{"compound": "wurtzite aluminum nitride", "space_group": "P63mc", "system": "Si substituting for Al, net spin 1 μB at charge 0 and 0 μB at charge -1", "method": "DD-r2SCAN", "remark": "one charge is never the lowest (negative U); a lower electronic state was found; such values missed their lab check", "photoluminescence linewidth at 0 K for recombination of a valence-band hole with the defect in charge state -1 [eV]": 0.69}
{"compound": "gaseous Mo(O)HCl", "system": "name: chlorohydridooxomolybdenum", "method": "ωB97M-V//ωB97X-D3(BJ)", "remark": "the singlet is spin-contaminated, so the true gap is probably about twice this", "singlet energy relative to the triplet (without ZPE) [eV]": 0.33}
{"compound": "a 4-atom W cluster on bare WC(0001), ending in W", "system": "lowest form found, unreacted with the surface", "method": "RPBE", "remark": "the same calculation in r2SCAN+rVV10 missed its lab check", "energy gain per atom on clustering of isolated adatoms (positive if clustering is favourable) [eV]": 0.65, "detachment energy of one atom to an isolated adatom [eV]": 1.55, "excess energy per atom relative to the bulk metal [eV]": 1.35, "E_b = (E_slab + n E_atom − E_cluster/slab)/n [eV]": 6.30, "E_2 + E_2 − E_N (adsorbed clusters, N the total number of atoms) [eV]": 1.81}
{"compound": "cubic carbon", "space_group": "Fd-3m", "system": "substitutional H, charge +1, H relaxed off the site", "method": "DFT-PBEsol", "remark": "from a small supercell, whose images affect the defect strongly", "minimum principal value of the onsite force-constant tensor Φ_ii of the hydrogen atom [eV/Å²]": 5.9, "middle eigenvalue of the on-site force-constant matrix of H [eV/Å²]": 5.9, "on-site force constant of H along the stiffest direction [eV/Å²]": 36.6}
{"compound": "amorphous TiO2 with 4.1 OH per nm²", "system": "reaction O-[C3H9Si]* + MoO2Cl2 → O-MoOCl2(O[C3H9Si])* at a full inhibitor layer of (dimethylamino)trimethylsilane (bound by SiMe3(NMe2) + H* → SiC3H9* + C2H7N; 3.4 per nm²), 1.46 nm² cell, gas at 10 Pa", "method": "transition-state theory on r2SCAN+rVV10", "remark": "not checked against measurements; one patch of a glass that a learned potential made; the product can fall back, so it assumes a further step that takes 1 s; with estimated vibrations", "log10 of the net rate per site in s⁻¹ at 250 °C, ignoring competing reactions": -8.9, "log10 of the net rate per site in s⁻¹ at 400 °C, ignoring competing reactions": -9.6, "log10 of the net rate per site in s⁻¹ at 550 °C, ignoring competing reactions": -10.4}
{"compound": "aqueous-phase breaking of the Si-Cl bond of SiCl3-Cl by the F⁻ ion", "system": "3 further explicit waters, etchant at 1 mol/L, associative path", "method": "ωB97M-V/C-PCM//B3LYP-D4", "remark": "this method missed its lab check; the change with temperature is unreliable; rough, as its top isn't a saddle", "base-10 logarithm of the per-bond Eyring rate in s⁻¹ at 80 °C and an etchant concentration of 1 mol L⁻¹": 5.1}
{"compound": "silicon loss from adsorbed SiCH3 (SiCH3* → CH3* + Si*) on the Ni/Si-terminated NiSi(111) slab", "method": "r2SCAN+rVV10//rev-vdW-DF2", "remark": "not checked against measurements", "reaction energy for separately adsorbed reactants and products [eV]": -0.33}
{"compound": "amorphous Si3N4 with 4.3 NH2 and 4.3 NH per 100 Å² of surface", "system": "reaction N-H* + MoCl5 → N-MoCl4* + HCl at a full inhibitor layer of acetic acid (bound by AcOH + NH2* → C2H3O2* + NH3; 4.3 per nm²), less one molecule per cell,, 1.16 nm² cell", "method": "optB88-vdW//r2SCAN+rVV10", "remark": "not checked against measurements; its edge-sharing tetrahedra may be unusually reactive; one patch of a glass that a learned potential made; the slab has a lower form", "ΔE_rxn (separated reactants → separated products) [eV]": -0.66}
{"compound": "Ti in place of one Al atom 1.1 Å below the Al-terminated Al3Ta(110) surface", "method": "rev-vdW-DF2", "signed vertical distance of Ti above the clean slab's top atoms [Å]": -1.23, "off-site displacement of Ti [Å]": 0.18, "Ti–Al NN distance [Å]": 2.77, "Ti–Ta NN distance [Å]": 2.79, "atoms-in-molecules (AIM) charge of titanium [e]": 0.87, "largest host-lattice atomic displacement u_max [Å]": 0.09}
{"compound": "silicon-I", "system": "substitutional Co, charge -1, spin 1, about Cs symmetry, nucleus: Si with 4 Si at 2.35 to 2.36 Å, 5.93 Å from the atom with the most spin, mean of 4 alike", "method": "r2SCAN on HSE06 geometries", "remark": "the isotropic part lacks core polarization", "isotropic HFCC of ²⁹Si [MHz]": -9.08, "²⁹Si dipolar hyperfine coupling T (A∥ = a_iso + 2T) [MHz]": -1.06}
{"compound": "monoclinic (P21/c) HfO2 with Al on 6.25% of the cation sites and compensating vacancies on 1.56% of the O sites", "system": "clamped to the polar phase's (111) plane at -2% biaxial strain, in its own lowest orientation, one quasi-random Hf30Al2O63 cell", "method": "r2SCAN+rVV10", "remark": "not checked against measurements; the polar phase is strongly distorted; the monoclinic phase is strongly distorted", "relative energy with respect to the ferroelectric Pca2_1 film [meV per formula unit]": 4.4}
{"compound": "gas-phase reaction SnMe3(NEtMe) → SnMe3(NHMe) + C2H4", "method": "transition-state theory on CCSD(T)//PBE0-D3(BJ)", "remark": "not checked against measurements", "log10 k∞ (s⁻¹) at 200 °C": -14.3, "log10 k∞ (s⁻¹) at 300 °C": -9.4, "log10 k∞ (s⁻¹) at 400 °C": -6.0}
{"compound": "aqueous Si(OSiH3)2(OH)-OSiH3 + NH3 reaction (Si–O cleavage, SiO2 cluster model)", "system": "3 further explicit waters, etchant at 1 mol/L, associative path", "method": "ωB97M-V/C-PCM//B3LYP-D4", "remark": "this method missed its lab check; the change with temperature is unreliable", "base-10 logarithm of the per-bond Eyring rate in s⁻¹ at 80 °C and an etchant concentration of 1 mol L⁻¹": -6.2}
{"compound": "V_O with 2 added H near the a-Al2O3/a-InGaZnO4 interface", "system": "0.2 Å into the amorphous InGaZnO4 from interface 1", "method": "DFT-r2SCAN", "remark": "one site in one model; the passivant doesn't stay bonded at the defect; its depth differs with its charge; this method missed its lab check", "O–H bond length in charge state +4 [Å]": 0.970, "harmonic O-H stretching-mode wavenumber (q = +4) [1/cm]": 3684, "anharmonic O-H stretch wavenumber, charge state +4 [1/cm]": 3508, "harmonic O-D stretch wavenumber at charge state +4 [1/cm]": 2682, "anharmonic ν(O-D), q = +4 [1/cm]": 2588}
{"compound": "O-loss channel forming VCl2⁻ in DEA to gaseous VOCl2", "method": "CCSD(T)//ωB97X-D3(BJ)", "remark": "not checked against measurements; some of this molecule's thresholds have a large triples correction", "reaction threshold energy from thermochemistry at 0 K [eV]": 4.65}
{"compound": "OH-terminated α-cristobalite SiO2(101) bearing 4.9 single Si–OH groups per square nanometer", "system": "C atom (in C3H10NOSi; bonded to 3 H and Si) of the adsorbed product of the step O-SiMe2(NMe2)* + H2O → O-SiMe(NMe2)(OH)* + CH4 (earlier: SiMe2(NMe2)2 binds at O-H and loses NMe2 as HNMe2), coverage 0.61 per nm²", "method": "PBEsol ΔSCF on r2SCAN+rVV10 geometries", "remark": "not checked against measurements; the product may have lower forms", "ΔE_b(C 1s) vs. C bound to 3 H and one Si in gaseous (CH3)2Si[N(CH3)2]2 [eV]": 0.53}
{"compound": "hexagonal gallium(III) nitride", "system": "complex of H at an interstitial site and a missing N atom, net spin 1 μB at charge +1 and 0 μB at charge 0", "method": "HSE06 + one-dimensional multiphonon theory", "remark": "one charge is never the lowest (negative U); such values missed their lab check badly, and real capture can be far faster", "hole capture cross section by direct multiphonon emission at 300 K for the defect in charge state 0 [cm²]": 1.9e-18, "hole capture cross section by direct multiphonon emission at 150 K for the defect in charge state 0 [cm²]": 5.4e-19, "hole capture cross section by direct multiphonon emission at 450 K for the defect in charge state 0 [cm²]": 6.2e-18, "hole capture coefficient C_p at 300 K by direct multiphonon capture, initial charge state 0 [cm³/s]": 1.9e-11, "activation energy of the hole capture cross section near 300 K for charge state 0 [eV]": 0.07}
{"compound": "wurtzite GaN with 2.08% Be on the cation sublattice and 2.08% O on the anion sublattice", "system": "stress-free, one quasi-random Ga47BeN47O cell", "method": "DFT (LDA)", "remark": "not checked against measurements", "longitudinal wave velocity along the c axis at constant electric displacement [km s⁻¹]": 8.15}
{"compound": "non-crystalline In-Zn oxide of metal composition In:Zn = 1:1", "system": "O atom (bonded to 2 In and 1 Zn; 2.79 Å from the defect) at an O vacancy holding one H (charge +1; as H on metal; the missing O was bonded to 4 In; nearest metals In at 2.1 Å, In at 2.1 Å, In at 2.4 Å, In at 2.5 Å and In at 3.6 Å)", "method": "DFT-r2SCAN", "remark": "such values missed their lab check; a learned potential made the glass", "¹⁷O QCC (C_Q) [MHz]": 4.98, "EFG asymmetry parameter η": 0.27}
{"compound": "HF on Si-terminated MnP-type RhSi(011), axes b < a < c", "method": "detailed balance with unit sticking on optB88-vdW//rev-vdW-DF2", "remark": "the same calculation in rev-vdW-DF2 missed its lab check on binding energies", "lg(k_des/s⁻¹) at T = 200 °C": 10.6, "lg(k_des/s⁻¹) at T = 300 °C": 11.1, "lg(k_des/s⁻¹) at T = 400 °C": 11.5}
{"compound": "the gas-phase dissociative ionization e⁻ + SiH3(dmae) → SiH3 + dmae⁺ (rearranged) + 2 e⁻", "system": "dmae: 2-dimethylaminoethoxo", "method": "PBE0-D3(BJ)//ωB97X-D3(BJ)", "remark": "not checked against measurements", "reaction threshold energy from thermochemistry at 0 K [eV]": 9.44}
{"compound": "hexagonal pentatitanium trisilicide", "space_group": "P63/mcm", "system": "missing Ti atom, site of multiplicity 4 and symmetry 3.2", "method": "PBEsol + dilute-defect thermodynamics with r2SCAN vibrations", "remark": "the same calculation in r2SCAN missed its lab check on diffusion in compounds", "log₁₀ of the thermal-equilibrium defect concentration per lattice site at 400 °C at exact stoichiometry": -20.4, "base-10 logarithm of the equilibrium number of defects per lattice site at 400 °C in off-stoichiometric material with 0.2 at.% excess silicon": -15.6, "base-10 logarithm of the equilibrium number of defects per lattice site at 400 °C in off-stoichiometric material with 0.2 at.% excess titanium": -23.4}
{"compound": "monoclinic zirconium dioxide", "system": "zirconium–oxygen divacancy, in its lowest form at each charge", "method": "DFT-HSE06", "remark": "not checked against measurements", "formation energy relative to the unstrained crystal at -1.5% hydrostatic volume strain, charge -2, Fermi energy at the valence band edge [meV]": 72, "formation energy relative to the unstrained crystal at +1.5% hydrostatic volume strain, charge -2, Fermi energy at the valence band edge [meV]": -57, "E_form(ε_biax = -2%) − E_form(ε_biax = 0), (001) plane, q = -2, E_F = E_V [meV]": 292, "E_form(ε_biax = +2%) − E_form(ε_biax = 0), (001) plane, q = -2, E_F = E_V [meV]": -323, "formation energy relative to the unstrained crystal at -1% strain under [100] uniaxial stress, charge -2, Fermi energy at the valence band edge [meV]": 84, "formation energy relative to the unstrained crystal at +1% strain under [100] uniaxial stress, charge -2, Fermi energy at the valence band edge [meV]": -94}
{"compound": "Al(CH3)2Cl2* → Al(CH3)Cl2* + CH3* on Al/Sc-terminated Al3Sc(111)", "method": "harmonic transition-state theory on RPBE//rev-vdW-DF2", "remark": "a lower path, on which other bonds change too, may exist; only an estimate, as no saddle converged", "log10 k_f(200 °C) in s⁻¹": -1.2, "log10 k_f(300 °C) in s⁻¹": 0.9, "log10 k_f(400 °C) in s⁻¹": 2.5, "log10 of the reverse rate constant in s⁻¹ at 300 °C, per site at unit coverages": 0.8}
{"compound": "near-interface Si_Ga in an a-SiO2/a-InGaZnO4 stack", "system": "2.5 Å into the amorphous InGaZnO4 from interface 1", "method": "HISS", "remark": "one site in one model; shallow levels aren't counted", "most stable charge state over the full E_F range of the a-InGaZnO4 bandgap [e]": 1}
{"compound": "amorphous Al2O3 with 7.2 OH per nm²", "system": "reaction C5H15N2OSi* + H* → C5H16N2OSi at a full inhibitor layer of tris(dimethylamino)(methyl)silane (bound by SiMe(NMe2)3 + H* → SiC5H15N2* + C2H7N; 1.8 per nm²), 1.11 nm² cell", "method": "transition-state theory on rev-vdW-DF2//r2SCAN+rVV10", "remark": "r2SCAN+rVV10 missed its lab check on layers' densities and losses; one patch of a glass that a learned potential made; the slab has a lower form", "log10 of the net rate per site in s⁻¹ at 150 °C, ignoring competing reactions": 1.4, "log10 of the net rate per site in s⁻¹ at 250 °C, ignoring competing reactions": 5.0, "log10 of the net rate per site in s⁻¹ at 350 °C, ignoring competing reactions": 7.4, "log10 of the net rate per site in s⁻¹ at 450 °C, ignoring competing reactions": 9.1}
{"compound": "interstitial molecular O2 in low-density amorphous InGaZnO4 (ρ = 4.75 g/cm³)", "system": "at a site beside a void where it rests at charge 0 as a triplet O2 molecule, with O bonded to no metal, and O bonded to Zn at 2.49 Å, Fermi level at the conduction band minimum, against O2 gas", "method": "DFT-HSE06", "remark": "a learned potential made the glass; not checked against measurements, and a related check on crystals missed; without dispersion; one site in one model", "E^f (q = 0) [eV]": -0.02, "E^f (q = -1) [eV]": -0.61, "E^f (q = -2) [eV]": -0.38}
{"compound": "the reaction SiF(CH3)2* → SiFCH3* + CH3* on Mo(110)", "method": "r2SCAN+rVV10//rev-vdW-DF2", "remark": "not checked against measurements", "reaction energy for separately adsorbed reactants and products [eV]": -0.31}
{"compound": "bare α-MoO3(010)", "system": "recoil ejection of O from the surface, kick along the outward normal to the O atom, which has 1 O-Mo bond to the surface and is outermost, 1.29 nm² cell at 0 K, one trajectory after a recoil of 7.439 eV", "method": "r2SCAN molecular dynamics", "attractive force drawing O back to the surface after 6.2 fs [eV/Å]": 6.25, "attractive force drawing O back to the surface after 14.95 fs [eV/Å]": 3.24, "attractive force drawing O back to the surface after 28.15 fs [eV/Å]": 1.33, "attractive force drawing O back to the surface after 45.93 fs [eV/Å]": 0.43}
{"compound": "HF2⁻ attack in water that cleaves the Si–O bond of SiF3-OGe(OH)3 (a molecular model of SiGe oxide)", "system": "3 further explicit waters, etchant at 1 mol/L, associative path", "method": "ωB97M-V/SMD//B3LYP-D4", "remark": "this method missed its lab check", "activation free energy at 25 °C (largest rise from the reactants or any earlier minimum) [kJ/mol]": 23.9, "base-10 logarithm of the per-bond Eyring rate in s⁻¹ at 25 °C and an etchant concentration of 1 mol L⁻¹": 8.6}
{"compound": "fluorinated wurtzite ZnO(10-10), with 11.9 F per nm²", "system": "ligand transfer F* + GaCl3 → Cl* + GaFCl2, which hands Cl to a top Zn atom (originally bonded to 4 F and 1 O), 1.34 nm² cell", "method": "rev-vdW-DF2//r2SCAN+rVV10", "remark": "not checked against measurements; the surface is metastable, as it has a lower form", "reactant adsorption energy before reaction (negative means binding) [eV]": -0.80, "reaction energy with the surface in its lowest-energy configuration found, separated reactants to separated products [eV]": -0.21}
{"compound": "2-atom aluminum cluster adsorbed on the hydrogen-passivated 4H-SiC(0001) surface (one H per outermost Si)", "system": "lowest form found, unreacted with the surface", "method": "r2SCAN+rVV10", "remark": "this method missed its lab check", "energy gain per atom on clustering of isolated adatoms (positive if clustering is favourable) [eV]": 0.79, "detachment energy of one atom to an isolated adatom [eV]": 1.58, "excess energy per atom relative to the bulk metal [eV]": 2.65, "E_b = (E_slab + n E_atom − E_cluster/slab)/n [eV]": 1.09}